{"compound": "monoclinic TaRuCu3Pt", "space_group": "Cm", "system": "Cm ordered phase, 42% dissimilar pairs", "method": "PET-MAD-S 1.6 (machine-learned potential)", "B0 [GPa]": 219}